Simulation summary

Compound, Symmetry, System, Theory, Remark, Result
AlN, -, "Au incorporated on the Al sublattice (AuAl), charge -1, spin 1/2, about C3v symmetry, nucleus: Au with 4 N at 2.15 to 2.20 Å, part of the defect and with the most spin", DFT-HSE06, "transition-metal guests' couplings missed their lab check; the orbital term is left out, and may be large", isotropic ¹⁹⁷Au hyperfine coupling a -109 MHz; axial ¹⁹⁷Au hyperfine coupling b (A∥ = a + 2b) 25.7 MHz
C-type Y2O3, -, "Ca–Zr defect pair (CaY–ZrY), charge +1, spin 1/2, on the Y site with 6 O at a mean 2.28 Å and the Y site with 6 O at a mean 2.28 Å, about C1 symmetry, nucleus: Ca with 6 O at 2.34 to 2.50 Å, part of the defect, 2.5 Å from the atom with the most spin", DD-PBE0 on HSE06 geometries, the isotropic part lacks core polarization, isotropic ⁴³Ca hyperfine coupling a 0.62 MHz; axial ⁴³Ca hyperfine coupling b (A∥ = a + 2b) -0.54 MHz
amorphous HfO2 with 6.7 OH per nm², -, "surface O atom (bonded to H and Hf, and to B of the adsorbate; donating an H bond to O; 1.2 Å below the adsorbate-free surface's top heavy atom) beside intact adsorbed BMe3, coverage 0.84 per nm²", HSE06 ΔSCF on r2SCAN+rVV10 geometries, "its lab check passed, but had no case like this; one small patch, and a learned potential made the glass", "core-level O 1s binding energy (from the vacuum level of the adsorbate-free surface, calibrated to one measured line) 535.97 eV; core-level O 1s binding-energy shift (relative to the substrate's own line) 1.62 eV"
bare α-Al2O3(1-102), -, "etch step *Al + *OH + HCl(g) → *Al-Cl + H2O(g) (HCl turning OH into H2O; once the site has reacted with 1 HCl), 1.22 nm² cell", r2SCAN+rVV10, the saddle covers only a later part of the step, "Al-Cl distance at the transition state (a bond that the reaction forms) 2.58 Å; O-H distance at the transition state (a bond that the reaction forms) 2.03 Å; Cl-H distance at the transition state (a bond that the reaction breaks) 1.31 Å; O-Al distance at the transition state (a bond that the reaction breaks, shortest of 3) 1.82 Å; O-Al distance at the transition state (a bond that the reaction breaks, longest of 3) 2.48 Å"
ordered Mg0.125Zn0.875Se, F-43m, "Na incorporated on the Zn sublattice (NaZn), ordered alloy, site 24g, 4 × Se at ⟨d⟩ = 2.46 Å, μ_i = μ_i(elemental) for every species", r2SCAN with HSE06 band edges, not checked against measurements, formation energy with Fermi level in mid gap 0.32 eV; most stable charge with Fermi level in mid gap -1 e
amorphous In-Ga-Zn oxide (In:Ga:Zn = 3:1:2), -, "Zn atom (bonded to 4 O; 3.96 Å from the defect) at an O vacancy with one H 4.0 Å away (charge -1; as H on metal; the missing O was bonded to 2 In and 2 Zn; the metals nearest to the vacant site are In at 1.3 Å, In at 1.7 Å, In at 2.8 Å, Zn at 3.8 Å and Ga at 3.8 Å)", DFT-r2SCAN, "not checked against measurements; a learned potential made the glass; metals trap two of the electrons, and in HSE06 such forms are almost never as stable as charge +1; without the cell's charged background, about 0.2 eV higher per unit of positive charge; with the core hole its sign may differ", initial-state Zn 1s binding-energy shift (relative to its element's mean in the defect-free film) 0.15 eV; initial-state Zn 1s binding-energy shift (relative to the same atom without the defect) -0.53 eV
amorphous indium germanium oxide (In:Ge = 5:1 in atomic ratio) with interstitial hydrogen, -, "site-averaged (9 sites), 2 In around each site", DFT-HSE06, a learned potential made the glass; probably too shallow; leaves out levels buried in the valence band, filled Kohn-Sham level of H relative to the conduction band minimum (charge -1) -1.76 eV
"H adatom on CO-precovered (9.6 per nm²), Si-terminated tetragonal WSi2(112)", -, surface cell area 1.24 nm², r2SCAN+rVV10//rev-vdW-DF2, the same calculation in rev-vdW-DF2 missed its lab check on clean surfaces; the surface itself rearranges; the layer rearranges into a lower form than its reference; the search may have missed a lower arrangement of the layer; may include a further rebuilding of the surface; the layer is metastable, formation energy (against H2(g)) 2.00 eV; change in adsorption energy from the clean surface (positive if weaker) 2.69 eV
VSi2, P6_222, "one B atom captured by the V monovacancy, B neighbouring 4 Si and 3 V, vacancy creation included, B dissolved from rhombohedral α-B, V removed to its elemental phase", r2SCAN+rVV10 on rescaled r2SCAN geometries, not checked against measurements, solution energy (without zero-point energy) 4.25 eV
dissociation of adsorbed MoO2F2 into adsorbed MoO2F and F on CO-precovered Mo(110) (10.7 CO per nm²), -, surface cell area 1.12 nm², harmonic transition-state theory on r2SCAN+rVV10//rev-vdW-DF2, "the same calculation in rev-vdW-DF2 missed its lab check on clean surfaces' barriers; the barrier may be too high, as the path starts above the reactants' lowest state; the layer rearranges into a higher form than its reference, and a lower one may exist; any barrier to entering the layer is left out; may be too fast, as any rise to the separated fragments isn't counted", "log10 of the reaction probability per collision from the gas (300 °C, if the layer doesn't block it) 0.0"
gaseous HfCl(OH)3, -, name: chlorotrihydroxohafnium, binary-encounter-Bethe (BEB) theory on G0W0 levels//ωB97X-D3(BJ), not checked against measurements, peak total electron-impact ionization cross section 13.8 Å²; electron energy at the peak of the ionization cross section 82 eV
the first transition state in the aqueous cleavage of the Si-C bond of Si(OSiH3)(OH)2-CH3 (a cluster model of a low-k organosilicate) by OH⁻ with N(CH3)4⁺, -, "3 further explicit waters, etchant at 1 mol/L, its parts already together, associative path; at this point: Si-O forms", ωB97M-V/SMD//B3LYP-D4, -, Si-C Wiberg bond order (bond to the leaving group) 0.79; intrinsic atomic orbital charge on the central Si 1.77 e; intrinsic atomic orbital charge on the leaving C -0.92 e; Si-O Wiberg bond order (forming bond) 0.22
MgO, -, "Al–Li defect pair (AlMg–LiMg), most stable geometry for each charge state", DFT-HSE06, the supercell may bias an open shell's anisotropy; not checked against measurements, "change in formation energy at a hydrostatic volume change of -1.5% (charge +1, Fermi level at the valence band top) -58 meV; change in formation energy at a hydrostatic volume change of +1.5% (charge +1, Fermi level at the valence band top) 52 meV; change in formation energy at +2% biaxial strain in the (001) plane in the most favourable orientation (charge +1, Fermi level at the valence band top) 84 meV; change in formation energy at -1% strain under uniaxial stress along [110] in the most favourable orientation (charge +1, Fermi level at the valence band top) -4 meV; change in formation energy at +1% strain under uniaxial stress along [110] in the most favourable orientation (charge +1, Fermi level at the valence band top) 52 meV"
non-crystalline Ga-Zn oxide of metal composition Ga:Zn = 1:1, -, "O atom (bonded to 2 Ga and 1 Zn; 3.86 Å from the defect) at an O vacancy holding one H (charge -1; as H on metal; the missing O was bonded to 2 Ga and 1 Zn; nearest metals Zn at 1.7 Å, Ga at 1.9 Å, Zn at 2.5 Å, Zn at 3.0 Å and Ga at 3.1 Å)", DFT-r2SCAN, such values missed their lab check; a learned potential made the glass; metals trap two of the electrons; includes a lasting rearrangement of the glass, quadrupole coupling C_Q of ¹⁷O 6.07 MHz; field-gradient asymmetry η 0.59
third saddle point along the reaction path for Ge–O bond rupture by HF in water-solvated Ge(OGeH3)2(OH)-OGeH3 (cluster model for GeO2), -, "3 further explicit waters, etchant at 1 mol/L, associative path; at this point: Ge-O breaks", ωB97M-V/SMD//B3LYP-D4, -, Ge-O Wiberg bond order (bond to the leaving group) 0.08; intrinsic atomic orbital charge on the central Ge 1.79 e; intrinsic atomic orbital charge on the leaving O -0.85 e
ordered In0.25Al0.75As, P-43m, "Ti incorporated on the In sublattice (TiIn), alloy with an ordered atomic arrangement", DFT-HSE06, this method missed its lab check on levels, emission width at 300 K (hole capture at charge -1) 0.21 eV
non-crystalline In-Ga oxide of metal composition In:Ga = 2:1, -, "In atom (bonded to 6 O at 2.15 to 2.41 Å), sample 8, generated by quenching, no defect introduced", HSE06 on r2SCAN geometries, "such values missed their lab check, which had only other elements; a learned potential made the glass", quadrupole coupling C_Q of ¹¹⁵In -153 MHz
amorphous oxide with a metal composition of In:Ga:Zn = 1:1:4, -, "O atom (neighbours Ga at 1.87 Å (which has 4 O), Zn at 2.00 Å (4 O), Zn at 2.07 Å (4 O), Zn at 2.15 Å (4 O); 3.15 Å from the defect) at an O vacancy (charge +2; the missing O was bonded to 1 In, 1 Ga and 2 Zn; nearest metals Zn at 2.6 Å, In at 2.6 Å, Ga at 2.7 Å, Zn at 2.8 Å and Ga at 3.2 Å)", r2SCAN ΔSCF, "not checked against measurements; a learned potential made the glass; without the cell's charged background, about 0.2 eV higher per unit of positive charge", core-level O 1s binding-energy shift (relative to its element's mean in the defect-free film) 0.69 eV
amorphous InGaZnO4 surface model (OH coverage = 6.9 nm⁻²), -, "band of the C-C stretch of CH3 bonded to C (mixed with the O-C stretch of CH bonded to two C and O; the lower in wavenumber of 2 such; one mode per cell) at the reacting site after the step O-AlMe(OiPr)* + H2O → O-Al(OH)(OiPr)* + CH4 (earlier: AlMe2(OiPr) monomer binds at O-H and loses Me as CH4), cell area 1.2 nm²", r2SCAN+rVV10, "one small patch, and a learned potential made the glass; the product may have lower forms", mean length of the stretching bonds 1.515 Å; Cartesian force constant between the bond's two atoms (along the bond) 18.9 eV/Å²; share of the named motion in the band 53 %
amorphous Ga2O3, -, "O atom (bonded to 3 Ga at 1.89 to 1.97 Å), defect-free, quenched sample 7", HSE06 on r2SCAN geometries, such values missed their lab check; a learned potential made the glass, quadrupole coupling C_Q of ¹⁷O -6.06 MHz
aqueous oxidation of the Si-H bond of Si(CH3)3-H (a cluster model of hydrogen-rich SiC or SiCO) by H2O2, -, "microsolvated by 3 additional waters, 1 mol/L etchant, concerted oxidation", ωB97M-V/C-PCM//B3LYP-D4, "this method missed its lab check; probably too high, as this functional overestimates saddles with a long O-O bond", "Gibbs energy of the transition state relative to the separated reactants (Si-O forms, H-O forms, Si-H breaks, O-O breaks and 4 H transfers, 25 °C) 169.1 kJ/mol"
rhombohedral LaAlO3, R-3c, "substitutional Bi impurity at the Al site, M_tot = 0 μ_B at q = +2, M_tot = 1 μ_B at q = +1", r2SCAN + one-dimensional multiphonon theory with HSE06 coupling, "one charge is never the lowest (negative U); from an extrapolated curve; other routes probably dominate; such values missed their lab check badly, and real capture can be far faster", direct multiphonon capture cross-section at 300 K (electron capture at charge +2) 4.5e-19 cm²
clean rutile SnO2(110) surface, -, "etch step SOCl2(g) → Cl (on 1 Sn) + SOCl (on 1 O and 1 Sn) (SOCl2 breaking its S-Cl bond), 1.29 nm² surface cell", RPBE//r2SCAN+rVV10, not checked against measurements; sensitive to the slab's thickness, reaction energy (from the separated reactants to the product) -1.18 eV
a-C:H with 36 at.% H (modeled as C96H54), -, "reaction C=C + HBr → C(Br)-CH of one molecule with one C=C bond, at one 1.37 Å bond picked for a low product, with the attacked C bonded to 1 H and 2 C, and the double bond's other C to 3 C at angles of 108° and 127° to the bond", PBE0-D3(BJ) on r2SCAN+rVV10 geometries, "barely checked against measurements; the glass is a bond-switching model; probably about 0.2 eV too low, to judge by coupled cluster on molecules; the highest of 2 saddles", transition-state energy (relative to the free gas and the empty glass) 1.32 eV
additional niobium atom in the amorphous TiB2 matrix, -, "initially placed in the largest voids and relaxed, averaged over sites", DFT-r2SCAN, "this method missed its lab check; a learned potential made the glass; the glass settled further at some sites; an estimate, as the glass settled further at some sites; single hops understate the barrier to diffusion", solution energy at the easiest hop's saddle (against bulk Nb) 1.66 eV
Mg diffusion within the Σ5 symmetric tilt grain boundary with (210) boundary plane and [001] tilt axis in fcc Cu, -, -, DFT-PBEsol, the same calculation in r2SCAN missed its lab check, migration barrier of the pair of substitutional Mg and a vacancy on Cu sites (along [001]) 1.39 eV; migration barrier of the pair of substitutional Mg and a vacancy on Cu sites (along [1-20]) 1.39 eV; migration barrier of the Mg interstitial or interstitialcy (along [001]) 1.43 eV
reaction Ru(cymene)(chd)* → Ru(chd)* + cymene* on Ru(10-15) precovered with 0.6 cymene per nm², -, "1.69 nm² cell, chd: 1,3-cyclohexadiene, cymene: p-cymene", RPBE//rev-vdW-DF2, "an adsorbate's ring lies on the surface, and has nearly left its metal; it may split as it lands; the barrier may be far too high, as the path may not begin at the reactant's lowest pose; the search may have missed a lower arrangement of the layer", activation barrier from the adsorbed reactant 0.95 eV
GaN, -, "W incorporated on the Ga sublattice (WGa), charge +1, spin 1, about C3v symmetry, nucleus: N with 4 Ga at 1.94 to 1.95 Å, 4.99 Å from the atom with the most spin, mean of 3 alike", DFT-HSE06, -, isotropic ¹⁴N hyperfine coupling a 0.94 MHz; axial ¹⁴N hyperfine coupling b (A∥ = a + 2b) 0.12 MHz; quadrupole coupling eQVzz/h of ¹⁴N 0.15 MHz; field-gradient asymmetry η 0.16; net spin on the atom (in its Voronoi cell) 0.004 electrons; net s spin on the atom (in its PAW sphere) 0.001 electrons
wurtzite Al0.67Sc0.33N with Zn on 8.33% of the cation sites and Si on 8.33% of the cation sites, -, "stress-free, one quasi-random Al24Sc16Si4Zn4N48 cell, uniform polarization reversal through the layered hexagonal structure", r2SCAN+rVV10, -, mean travel of the anions relative to the cations 1.071 Å; effective charge of an anion over its travel -3.02 e
polar orthorhombic (Pca21) HfO2 with Mg on 6.25% of the cation sites and Mo on 6.25% of the cation sites, -, "stress-free, one quasi-random Hf28Mg2Mo2O64 cell, lowest unconstrained path found for polarization reversal in 32 formula units", r2SCAN+rVV10, not checked against measurements; the saddle is unconfirmed, switching barrier 42.1 meV per formula unit
amorphous In-Ga-Zn oxide (In:Ga:Zn = 2:1:1), -, "O atom (neighbours Ga at 1.85 Å (which has 3 O), Zn at 1.93 Å (5 O), In at 2.07 Å (5 O); 2.33 Å from the defect) at an O vacancy (charge 0; the missing O was bonded to 1 In and 2 Ga; nearest metals Ga at 1.1 Å, Ga at 1.7 Å, In at 2.6 Å, In at 3.0 Å and Zn at 3.3 Å)", HSE06 ΔSCF on r2SCAN geometries, not checked against measurements; a learned potential made the glass, core-level O 1s binding-energy shift (relative to its element's mean in the defect-free film) -0.20 eV
Si-N bond-breaking reaction in wet etching of silicon nitride by aqueous HF plus H3O⁺ (cluster model SiF3-NHSi(NH2)3), -, "3 additional explicit water molecules, 1 M preassociated etchant, associative pathway", ωB97M-V/C-PCM//B3LYP-D4, this method missed its lab check; ωB97M-V's Si-N barriers are far below those from measured etch rates, "Gibbs energy barrier at 25 °C (largest rise from the reactants or any minimum reached first) 45.1 kJ/mol; log10 of the Eyring rate per bond in s⁻¹ (25 °C, 1 mol/L of preassociated etchant) 4.9"